PET-MAD-S 1.6 (machine-learned potential) gives BaSrSc2F10 (C2) an isotropic shear modulus μ (Hill approximation) of 19.72 GPa, a Young's modulus (Voigt–Reuss–Hill average) of 52.98 GPa, a ν_VRH of 0.343, a polycrystalline P-wave velocity of 4.983 km s⁻¹, a transverse sound velocity vt of the polycrystalline aggregate of 2.434 km s⁻¹ and a Debye temperature ΘD from the average sound velocity of 310.6 K.